Calculated properties

Q: What does rSCAN give for manganochromite (Cr2MnO4)?
A: The magnetic moment per atom is 0.14 μB/atom.
As measured, it has a saturation moment per atom of 0.171 μB (spinel, 4 K).

Q: What does DFT (PBE) give for Ag2ClBr (space group R-3m) (-3% biaxial strain in the (0001) plane) (remark: doubtful)?
A: The one-third of the trace of the high-frequency dielectric tensor is 5.548.

Task: estimate the SCAN result for Ba2ZrNbO6 (barium zirconium niobium oxide) (space group Fm-3m).
Answer: volume per atom 14.4 Å^3/atom

Q: What does DFT (PBEsol) give for intermetallic NbCo2Mo (space group P4mm) (remark: without LO-TO splitting)?
A: The highest optical phonon frequency at Γ is 244 1/cm.

Task: estimate the DFT (PBEsol) result for Ti8CN3 (space group P2/m) (at 6 GPa).
Answer: electronic density of states near the Fermi level (within about 0.4 eV) 0.524 states/eV per atom

Q: What does SevenNet-0 (machine-learned potential) give for Hf2VRu3Si3 (hafnium vanadium ruthenium silicide) (space group Amm2)?
A: The formation enthalpy is -0.83 eV atom⁻¹.

Q: What does DFT (PBEsol) give for SrTiO3 (strontium titanium oxide) (space group P4mm)?
A: The formation enthalpy is -3.28 eV atom⁻¹.
In experiments on SrTiO3 (Pm-3m), the formation enthalpy is -1672.4 kJ/mol (298 K).

Task: estimate the DFT (PBE) result for InAl2P3 (indium aluminum phosphide) (space group P3m1) (-2.4% biaxial strain in the (0001) plane).
Answer: volume per atom 22.1 Å^3/atom

Q: What does RPBE give for intermetallic CoPd (space group R-3m) (remark: doubtful: it includes the strain energy of another functional's geometry)?
A: The formation enthalpy is 0.09 eV atom⁻¹.

Q: What does r²SCAN+rVV10 give for AlB2InN4 (space group P3m1)?
A: The calculated minimum direct energy gap is 0.241 eV.

Q: What does HSE03 give for SnSi7 (tin silicide) (space group Pm) (+1.5% biaxial strain in the (100) plane) (remark: doubtful: it includes the strain energy of another functional's geometry)?
A: The E(ε) − E(0) is 11.18 meV per atom.

Task: estimate the PET-OMat-S (machine-learned potential) result for MnCo2Ge (space group Fm-3m) (on the lattice of MnCo2Si).
Answer: polycrystalline shear modulus in the Voigt-Reuss-Hill approximation 99.41 GPa, VRH Young's modulus 263.5 GPa, elastic stiffness constant C11 316.9 GPa, elastic stiffness constant C12 218.6 GPa, elastic stiffness constant C44 158.7 GPa and Hill-averaged Poisson ratio 0.325

Q: What does DFT (PBEsol) give for As4Ga5Sb (space group R3m) (-1.2% uniaxial strain along [0001])?
A: The c-axis lattice parameter is 49.28 Å, the D_calc is 5.402 g/cc, the average distance from each atom to its closest neighbor is 2.453 Å, the shortest Sb–neighbor distance in the first coordination shell is 2.556 Å, the maximum first-shell Sb–neighbour separation r_max is 2.622 Å and the average strain perpendicular to the loading direction is 0.242 %.

Task: estimate the DFT (PBEsol) result for VWO4 (vanadium tungsten oxide) (space group I-4m2).
Answer: lowest zone-centre optic mode frequency (negative when imaginary) 152.0 1/cm

Task: estimate the DFT (PBEsol) result for Fe2Si (iron silicide) (space group P63/mmc).
Answer: formation enthalpy -0.33 eV atom⁻¹
When Fe2Si (phase not stated) is measured, the formation enthalpy is -77.9 kJ/mol.

Task: estimate the DFT (PBE) result for NbMoS3Se (space group P3m1).
Answer: electronic density of states near the Fermi level (within about 0.2 eV) 0.461 states/eV per atom

Q: What does DFT (PBEsol) give for CsLiO (cesium lithium oxide) (space group Cmcm) (remark: doubtful)?
A: The volume per atom is 25.3 Å^3/atom.

Q: What does MACE-MPA-0 (machine-learned potential) give for O7Ru2Y2 pyrochlore?
A: The volume per atom is 12.3 Å^3/atom.

Q: What does PBE+D3(BJ) give for AlBP2 (space group P3m1)?
A: The electronic density of states near the Fermi level (within about 0.4 eV) is 0.306 states/eV per atom.

Q: What does r²SCAN+D3(BJ) give for Bi2Se (space group P-3m1) (+1% biaxial strain in the (0001) plane, other dimensions held) (remark: doubtful)?
A: The E(ε) − E(0) is 2.046 meV per atom.

Task: estimate the PBE+U result for LiTi2VF11 (lithium titanium vanadium fluoride) (space group C2/m).
Answer: magnetic moment per atom 0.20 μB/atom

Q: What does r²SCAN+SOC give for Ge2Si2VW (space group Amm2)?
A: The calculated E_gap is 0.00 eV.

Q: What does r2SCAN meta-GGA give for RbFeV2O7 (space group P2/c)?
A: The largest on-site spin moment is 4.090 Bohr magnetons.

Q: What does LAK give for La2AgCuGe4 (lanthanum silver copper germanide) (space group P-4m2)?
A: The electronic density of states near the Fermi level (within about 0.2 eV) is 0.651 states/eV per atom.

Q: What does DFT (PBE) give for Ga2BP2Sb (space group P3m1)?
A: The volume per atom is 20.4 Å^3/atom.

Task: estimate the PET-MAD-S 1.6 (machine-learned potential) result for HfWTi2Si4 (hafnium tungsten titanium silicide) (space group Pm) (-3% biaxial strain in the (001) plane).
Answer: volume per atom 14.5 Å^3/atom

Q: What does AM05 give for GaInAl2N4 (gallium indium aluminum nitride) (space group P4/mmm)?
A: The calculated minimum direct energy gap is 2.249 eV.

Task: estimate the HSE06@PBE result for Nb2O5 (niobium oxide) (space group P21/m) (+1.2% uniaxial strain along [100]).
Answer: calculated minimum direct energy gap 4.771 eV
In the lab, unstrained Nb2O5 (orthorhombic, Pbam) shows a band gap of 3.5 eV.

Task: estimate the DFT (PBEsol) result for intermetallic IrCu7 (space group P4/mmm) (+1.5% uniaxial strain along [110]).
Answer: length of lattice vector a 3.662 Å, c-axis lattice parameter 7.092 Å, D_calc 11.12 g/cc, average distance from each atom to its closest neighbor 2.531 Å, shortest Ir–neighbor distance in the first coordination shell 2.574 Å and maximum first-shell Ir–neighbour separation r_max 2.605 Å

Task: estimate the DFT (PBEsol) result for BrNNaTi (space group R3m).
Answer: magnetic moment per atom 0.24 μB/atom

Task: estimate the DFT (PBE) result for MgZnO2 (space group P-4m2) (+0.5% biaxial strain in the (001) plane).
Answer: length of lattice vector a 3.299 Å, c-axis lattice parameter 4.514 Å, D_calc 4.112 g/cc, average distance from each atom to its closest neighbor 1.994 Å, shortest O–neighbor distance in the first coordination shell 1.989 Å and maximum first-shell O–neighbour separation r_max 2.009 Å

Task: estimate the DFT (PBE) result for a sheet of Pb2SSe (-1% uniaxial strain in its plane, at right angles to a shortest lattice vector).
Answer: length of lattice vector a 4.348 Å, lattice parameter b 4.331 Å, average distance from each atom to its closest neighbor 2.761 Å, height difference Δz between the highest and lowest atoms 2.814 Å, shortest S–neighbor distance in the first coordination shell 2.704 Å and maximum first-shell S–neighbour separation r_max 3.212 Å